Computed values

crystal  symmetry  observed  functional  result
ilmenite-type LiAsO3  R-3  -  a calculation of effective masses (r2SCAN on HSE06's structure, without spin-orbit coupling)  mean hole mass 4.96 mₑ; density-of-states mass of the electrons 0.56 mₑ; electron mass in the lightest direction 0.49 mₑ; electron mass in the heaviest direction 0.80 mₑ; electrons' distance to the next band at their edge 2.07 eV; density-of-states mass of the holes 16.17 mₑ
Br5 Pt1 Rh1 S1  P-1  -  r2SCAN+rVV10  formation energy -0.5 eV per atom
dipotassium hexafluorozirconate (K2ZrF6)  P-62m  -  r2SCAN+rVV10  magnetic moment 0.0 μB per atom
Cs3NbSe2S2  Fmm2  -  r2SCAN+rVV10  density 3.90 g/cm³; energy above competing phases 44 meV/atom; cohesive energy 4.00 eV/atom
Zn(NH3)CN2  P2_12_12_1  -  r2SCAN+rVV10  density 2.45 g/cm³; cohesive energy 4.12 eV/atom
H1 Na2 O2 Rb1  I4mm  -  r2SCAN, for one domain at 0 K  size of the longitudinal piezoelectric coefficient d along c 5.2 pC/N
Ca1 Zn1  Pm-3m  -  r2SCAN  magnetic moment 0.0 μB per atom
rock-salt zirconium(IV) carbide  Fm-3m  linear thermal expansion coefficient = 7 10⁻⁶/K (B1, mean coefficient)  r2SCAN, quasi-harmonic to first order  mean linear thermal expansion at 300 K by r2SCAN 5.8 10⁻⁶/K; mean linear thermal expansion from 300 to 1000 K by r2SCAN 6.9 10⁻⁶/K; mean Grüneisen parameter at 300 K by r2SCAN 1.65; thermal pressure coefficient at 300 K by r2SCAN 3.96 MPa/K
trilithium hexafluoroferrate (Li3FeF6)  R3  -  r2SCANh  largest atomic moment 4.07 μB; magnetisation 0.00 T; lead of parallel spins over the best other order 0.0 meV per magnetic atom
ordered BiI2.5Cl0.5  P1  -  perturbation theory for the dielectric response (r2SCAN)  electronic permittivity behind the polarons 5.61
Ba1 In2 Pb1 Tl1  I-4m2  -  r2SCAN  highest vibration at Γ, without the longitudinal shift 158 cm⁻¹; lowest optical vibration 35 cm⁻¹; frequency of Ba in step with its own copies 49 cm⁻¹
Mg4Au3Bi  P4/mmm  -  r2SCAN  magnetic moment 0.0 μB per atom
Ba1 Cd1 Ge1  P-6m2  -  r2SCAN+rVV10  magnetic moment 0.0 μB per atom
zirconium(IV) oxide (ZrO2)  Pbcn  ZrO2 (P21/c): cohesive energy = 7.59 eV per atom (atomization enthalpy at 298 K, from measured heats, thermochemical cycle); ZrO2 (monoclinic, P21/c): density = 5.7 g/cm³  r2SCAN  density 5.48 g/cm³; cohesive energy 7.49 eV/atom
C1 N3 Ta1 Zr3  Pm-3m  -  r2SCAN  volume 12 Å³ per atom
PbGaBr3  R3c  -  HSE06  computed band gap 3.0 eV